DFT results

polar orthorhombic (Pca21) ZrO2, (011) film at 0% biaxial strain, uniform polarization reversal with oxygen crossing the cation planes, through Pbcm | HSE06 on r2SCAN+rVV10 geometries | calculated electronic band gap (at the transition state): 5.57 eV
cerium-doped HfO2, antipolar orthorhombic phase (Pbca), dopant concentration 6.25% of cation sites, coherent with the (001) plane of the polar phase at +3% biaxial strain, in its own most stable orientation, one SQS supercell (Hf30Ce2O64) | HSE06 on r2SCAN+rVV10 geometries (remark: not checked against measurements) | calculated electronic band gap (counting any defect levels): 3.93 eV